Calculated properties

1. Al2Sr3P4 (C2/c, monoclinic), point defect H_i: r²SCAN with HSE06 band edges transition level ε(1-/1+) measured from the VBM 1.37 eV, transition level ε(1-/1+) measured down from the CBM 0.60 eV